AgMg2GaS4 (Pmn21), Li substituting for Ag, 1 in 4 by PBE0@PBE => theoretical largest energy gap near the Fermi level 4.285 eV, theoretical gap between the highest occupied and lowest unoccupied levels 4.285 eV
RuNiCu3 (No. 107) by MACE-MPA-0 (machine-learned potential) => G_Hill 61.55 GPa, Young's modulus E in the Hill approximation 164.1 GPa, elastic tensor component C11 251.2 GPa, elastic tensor component C12 113.4 GPa, elastic tensor component C13 140.3 GPa, elastic tensor component C33 193.4 GPa
AlIn3Se4, atomically thin sheet by rev-vdW-DF2 => CBM depth below vacuum 3.9 eV
(001) nickel monosilicide surface (No. 59), d_slab = 4.7 Å by PET-OMAD-S (machine-learned potential) => surface formation energy 1.8 J/m2
Ba7Ga4As9 (No. 59), Ba_i[0], 40-atom supercell by PBEsol => density of electronic states g(E) within roughly 0.4 eV on either side of the Fermi level 0.153 states/eV per atom
Lu3InAl4O12 (No. 146) by SevenNet-l3i5 (machine-learned potential) => formation energy from the elements -3.0 eV per atom
(10-11) hexagonal close-packed metallic rhodium surface, d_slab = 10.4 Å by optB88-vdW => electron work function 5.1 eV [measured: Rh (phase not stated): work function 4.8 eV (polycrystal, from Richardson plot, thermionic emission)]
Ge3Si (No. 156), Sn_Ge (site 5 of 9), 1 out of 27 by PET-MAD-S 1.6 (machine-learned potential) => substitutional energy 0.4 eV
(100) KMgAs surface (No. 129), d_slab = 6.9 Å by HSE06@PBE => E_vac − E_VBM 4.0 eV
Zr3S4Se2 (C2/m) by r²SCAN+D3(BJ) => formation energy from the elements -1.8 eV per atom
(10-10) CsInI2 surface (No. 164), d_slab = 17.9 Å by r2SCAN => E_vac − E_VBM 5.4 eV
(010) monoclinic hafnium dioxide surface (No. 14), d_slab = 5.2 Å by PBEsol => E_vac − E_VBM 3.9 eV
MgAlB4 (Immm), Cd substituting for Al, 1 in 4 by LAK (remark: doubtful: it includes the strain energy of another functional's geometry) => substitutional energy 2.4 eV
rubidium hexafluorostannate(IV) (No. 164), (10-10)-oriented surface, d_slab = 10.7 Å by PW91 => E_vac − E_VBM 7.3 eV
Si2CN4 (No. 41), N_C[0], 28-atom supercell by PBEsol => net magnetic moment of the simulation cell (spin only) 1 μB, maximum site-projected spin moment 0.167 μB
(100) θ-Al2Cu surface (No. 140), d_slab = 12.0 Å by r2SCAN => electron work function 4.5 eV